Calculated properties

CaCrOTe2 (space group C2/m) was studied in r²SCAN, where its quadrupole coupling size (O) equals 1.95 MHz and its highest NQR line (O) equals 0.585 MHz.